[r²SCAN+rVV10//rev-vdW-DF2] SiI₃CH₂CHCH₂ adspecies on the Si termination of NiSi₂(111) (remark: the same calculation in rev-vdW-DF2 missed its lab check on binding energies): adsorption free energy in the harmonic approximation at 200 °C and 10 Pa = 0.15 eV, adsorption free energy in the harmonic approximation at 300 °C and 10 Pa = 0.48 eV, adsorption free energy in the harmonic approximation at 400 °C and 10 Pa = 0.80 eV
[r²SCAN-D4//ωB97X-D3(BJ)] gas-phase dissociative electron attachment e⁻ + ReO3(OMe) → ReO2(OMe)⁻ + O (remark: not checked against measurements): thermochemical threshold at 0 K = 4.77 eV
[RPBE ΔSCF on r²SCAN+rVV10 geometries] uncovered (111) face of copper, F atom (bonded to Hf; one of 2 alike) of intact adsorbed HfF4, surface concentration Γ = 1.14 nm⁻² (remark: its lab check passed, but had no case like this): F 1s core-electron binding energy (CEBE) from EF on a scale anchored to one measured line = 684.73 eV
[RPBE on rescaled rev-vdW-DF2 geometries] Ti replacing one Ni atom at a depth of 3.8 Å in Ni-terminated δ-Ni₂Si(100), unit cell with b < a < c (remark: the same calculation in rev-vdW-DF2 missed its lab check on pure metals; the clean slab may be magnetic): E_sub (Ti from Ti(s), Ni to FM Ni(s)) = 0.59 eV
[PBEsol on r²SCAN+rVV10 geometries] Y substituting for Zr at the 180° domain wall on (100) in ferroelectric orthorhombic (Pca2_1) ZrO₂, with the tetragonal pattern reversed and the polar layers in register, charge -1, defect at (0, 0, 0) of the non-polar parent's cell, one defect per 51 Å² of wall, wall moving with oxygen crossing the cation plane (remark: not checked against measurements): barrier to domain-wall motion in the defect-free reference, same wall area = 0.086 eV
[ωB97M-V without VV10//ωB97X-D3(BJ)] gaseous SOBr, name: bromooxosulfur (remark: not checked against measurements): isotropic static electronic polarizability = 7.20 Å3
[r²SCAN-D4//ωB97X-D3(BJ)] WHCl⁻ + Cl dissociation channel of electron attachment to an isolated WHCl₂ molecule (remark: not checked against measurements): thermochemical threshold at 0 K = 3.16 eV
[HSE06] 2H-moly disulfide, Pt dopant on a Mo site (Pt_Mo), chemical potentials referenced to the elemental phases (remark: a hybrid suits this metal reservoir poorly; not checked against measurements): midgap formation energy = 4.92 eV, lowest-formation-energy charge state at midgap = -1 e, formation energy E_f of the defect with charge 0 for a Fermi level at the top of the valence band = 5.00 eV, formation energy E_f of the defect with charge -1 for a Fermi level at the top of the valence band = 5.65 eV, formation energy E_f of the defect with charge -2 for a Fermi level at the top of the valence band = 7.04 eV
[ωB97M-V/SMD//B3LYP-D4] intermediate in the aqueous cleavage of the Si-N bond of Si(OH)3-NH2 (a cluster model of silicon nitride) by H3PO4 with H3O⁺, 3 further explicit waters, etchant at 1 mol/L, its parts already together, associative path; at this point: adduct: Wiberg bond order between the central Si and the leaving N = 0.43, charge of the central Si in Knizia's intrinsic atomic orbital scheme = 1.86 e, IAO charge on the leaving N = -0.77 e
[CCSD(T)//PBE0-D3(BJ)] gas-phase reaction BH2Br → BH + HBr (remark: not checked against measurements; the saddle lies below the separated products): enthalpy of activation, ΔH‡, at T = 298 K for one step = 408.0 kJ/mol
[r²SCAN on r²SCAN+rVV10 geometries] a free-standing (010) film of 4 cation layers cut from polar orthorhombic (Pca21) ZrO2, polar axis c, with 2 H2O taken up on each face per 27 Å² cell (remark: not checked against measurements; it may have no barrier to the lower form; only metastable): E_rel w.r.t. monoclinic P21/c bulk and H₂O(g) at 0 K = -18.9 meV per cation
[optB88-vdW//rev-vdW-DF2] adsorbed CO layer on N-terminated ε-phase TaN(101̄1), cell cross-section 1.12 nm^2 (remark: not checked against measurements; at best metastable in rev-vdW-DF2; lies above a mixture of thinner and denser layers in rev-vdW-DF2): mean adsorption energy per adsorbate at 11.6 per nm² (negative values mean binding) = -1.05 eV, mean adsorption energy per adsorbate at 12.5 per nm² (negative values mean binding) = -0.95 eV
[rev-vdW-DF2] Si(100)-(2×1), with one OH and one H on each dimer, and every OH on the same side of the row, band of the Hf-N stretch of N bonded to two C and Hf (mixed with the rock of CH3 bonded to N; 3 modes per cell) at the reacting site after the step O-H* + Hf(NEtMe)4 → O-Hf(NEtMe)3* + HNEtMe, 1.2 nm² cell (remark: the product may have lower forms): ⟨d⟩ of the stretching bonds = 2.044 Å
[rev-vdW-DF2] layer of adsorbed CH₃O on Mo/Si-terminated tetragonal MoSi₂(110), cell cross-section 1.25 nm^2 (remark: not checked against measurements; the surface itself rearranges): ΔEf per adsorbate at θ = 9.6 nm⁻² (ref. CH₄(g), H₂O(g), H₂(g)) = 0.54 eV
[r2SCAN] low-density amorphous InGaZnO₄ (5.53 g/cm³), O atom (bonded to 1 In, 1 Ga and 1 Zn; 2.13 Å from the defect) at interstitial H (charge +1; as a hydroxyl; nearest metals Ga at 2.4 Å, Ga at 2.6 Å, Zn at 2.6 Å, Zn at 2.9 Å and Ga at 3.0 Å) (remark: not checked against measurements; a learned potential made the glass; without the cell's charged background, about 0.2 eV higher per unit of positive charge; with the core hole its sign may differ): initial-state O 1s core-level shift (CLS) from the mean O binding energy in the defect-free film = 0.24 eV, ΔEB(O 1s, initial state) with respect to the same site in the defect-free cell = 0.26 eV
[ωB97X-D3(BJ)] transition state of the gas-phase reaction Hf(CH3O)(MeCp)2(CH3) + Si(NH2)4 → Hf(NHSi(NH2)3)(CH3O)(MeCp)2 + CH4, singlet path; second reactant: a molecular model of an amino group; surface modeled: silicon nitride: breaking hafnium–carbon bond distance = 2.69 Å, MBO of the breaking Hf–C bond = 0.59, breaking hydrogen–nitrogen bond distance = 1.25 Å, MBO of the breaking H–N bond = 0.36, interatomic distance R(Hf-N) of the incipient bond = 2.28 Å, Mayer bond order of the incipient Hf···N bond = 0.63
[scalar-relativistic PBE0] two-atom system of uncharged Se and Ru in free space, lowest state found, referenced to the free atoms (remark: not checked against measurements): interaction energy at a separation of 0.3 Å = 9304.8 eV, interaction energy at a separation of 0.35 Å = 6201.0 eV, interaction energy at a separation of 0.4 Å = 4335.5 eV, interaction energy at a separation of 0.45 Å = 3142.2 eV, interaction energy at a separation of 0.5 Å = 2241.9 eV, interaction energy at a separation of 0.6 Å = 1197.3 eV
[HSE06 + Boltzmann transport with a constant mean free path] BaCd (space group Pm3̄m, #221), r2SCAN-optimized geometry (remark: the same calculation in r2SCAN missed its lab check): ordinary Hall effect (OHE) coefficient at 295 K (weak field, negative for electrons) = 1.97 ×10⁻¹⁰ m³/C
[ωB97M(2)//PBE0-D3(BJ)] gas-phase reaction Ga(OEt)3 → GaH(OEt)2 + MeCHO (remark: not checked against measurements): enthalpy of activation, ΔH‡, at T = 298 K for one step = 154.2 kJ/mol
[transition-state theory on r²SCAN+rVV10] bare Ru(0001), reaction Ru(EtCp)2 → C14H17Ru* + H* (by C-H scission; Ru(EtCp)2 = bis(ethylcyclopentadienyl)ruthenium) at a full inhibitor layer of pivalic acid (bound by tBuCOOH → C5H9O2* + ½ H2; 3.8 per nm²), less one molecule per cell,, 1.57 nm² cell, gas at 10 Pa (remark: not checked against measurements; a higher saddle may lie on the way; an unconfirmed saddle; the inhibitors move aside, over an unknown barrier; with estimated vibrations): Arrhenius activation energy of the surface reaction starting from the adsorbed state at 250 °C = 0.50 eV, log10 of the first-order pre-exponential factor for reaction of the adsorbed species in s⁻¹ at 250 °C = 12.8, log10 of the rate constant from the adsorbed state in s⁻¹ at 250 °C = 8.0, log10 of the reverse rate constant in s⁻¹ at 250 °C = 5.7, base-10 logarithm of the reactive sticking coefficient, 250 °C = -5.0
[r2SCAN] amorphous Ga2O3, Ga atom (bonded to 6 O; 3.85 Å from the defect) at an O vacancy (charge 0; the missing O was bonded to 4 Ga; nearest metals Ga at 1.4 Å, Ga at 2.0 Å, Ga at 2.1 Å, Ga at 2.2 Å and Ga at 3.4 Å) (remark: not checked against measurements; a learned potential made the glass; with the core hole its sign may differ): initial-state Ga 1s core-level shift (CLS) from the mean Ga binding energy in the defect-free film = 0.33 eV, ΔEB(Ga 1s, initial state) with respect to the same site in the defect-free cell = 0.02 eV
[PBEsol (partly with r²SCAN force constants) + T-matrix and Boltzmann transport] BN (space group F-43m), interstitial O, charge -2, no free-carrier scattering, 1e20 defects/cm³ (remark: the same calculation in r2SCAN missed its lab check on dopants that give free carriers; the defect's scattering is probably a little low): lattice thermal conductivity at room temperature with defect scattering from force-constant changes only (defect mass neglected) = 320 W/m-K
[HSE06] polar orthorhombic (Pca21) Hf0.25Zr0.75O2 with uncompensated vacancies on 3.12% of the O sites, stress-free, one quasi-random Zr24Hf8O62 cell, single domain, axis 1 the long one and 3 along the polarization as counted from fluorite (remark: not checked against measurements): piezoelectric tensor component e33 = -1.66 C/m2, piezoelectric tensor component e31 = -1.76 C/m2, piezoelectric tensor component e32 = -1.63 C/m2, piezoelectric tensor component e15 = -0.29 C/m2, piezoelectric tensor component e24 = 0.61 C/m2
[ωB97M-V with measured sublimation enthalpies and rev-vdW-DF2's formation energy of the solid] reaction 1/2 Co2(CO)8(g) + 6 SiH2Cl2(g) → CoSi2(s) + 4 SiHCl3(g) + 4 CO(g) + 4 H2(g) (remark: this method missed its lab check): enthalpy change of the reaction at 298 K = -1.54 eV